DFT results

glassy SnO2, one N2 molecule / r2SCAN+rVV10 (remark: not checked against measurements; a learned potential made the glass; for the intact gas, which may also react with the glass; in some cells a lower path may be missing, or what the saddle joins is unconfirmed, or the top is approximate, as no saddle converged) / barrier to permeation (highest point of the easiest path through the glass, relative to the free gas, median over 5 cells) 4.81 eV / barrier to permeation with zero-point energy (highest point of the easiest path through the glass, relative to the free gas, median over 5 cells) 4.89 eV / barrier to diffusion (highest point of the easiest path through the glass, relative to the lowest site, median over 5 cells) 3.14 eV / barrier to diffusion with zero-point energy (highest point of the easiest path through the glass, relative to the lowest site, median over 5 cells) 3.13 eV
amorphous Nb2O5, one Kr atom, at one cell's bottleneck, in a ring of 6 Nb and 6 O atoms, centred 2.06 Å from the nearest atom of the undisturbed glass, closest contact Kr to O 2.77 Å / r2SCAN on r2SCAN+rVV10 geometries (remark: not checked against measurements; a learned potential made the glass; bonds of the glass change) / barrier to permeation (highest point of the easiest path through the glass, relative to the free gas) 1.65 eV / barrier to diffusion (highest point of the easiest path through the glass, relative to the lowest site) 1.64 eV
glassy GeS2, one Xe atom, closest guest–host pair Xe···S at 3.35 Å, in one cell's bottleneck centred 2.1 Å from the nearest atom of the glass without the guest / r2SCAN+rVV10 (remark: not checked against measurements; a learned potential made the glass; bonds of the glass change; the top is approximate, as no saddle converged) / barrier to permeation (highest point of the easiest path through the glass, relative to the free gas) 0.90 eV / barrier to diffusion (highest point of the easiest path through the glass, relative to the lowest site) 1.07 eV / zero-point correction to the barrier to permeation 0.01 eV
glassy ZrO2, one triplet O2 molecule, at one cell's bottleneck, in a ring of 5 Zr and 5 O atoms, centred 1.09 Å from the nearest atom of the undisturbed glass, closest contact O to O 2.15 Å / rev-vdW-DF2 on r2SCAN+rVV10 geometries (remark: not checked against measurements; a learned potential made the glass; bonds of the glass change; the search can miss sites where the gas takes an electron or reacts; for the intact gas, which may also react with the glass; the gas is partly an ion, which semilocal DFT favours; some of the gas's spin passes to the glass; one of the path's saddles is unconfirmed, so the barrier may be too low; a lower path may be missing) / barrier to permeation (highest point of the easiest path through the glass, relative to the free gas) 5.04 eV / barrier to diffusion (highest point of the easiest path through the glass, relative to the lowest site) 4.34 eV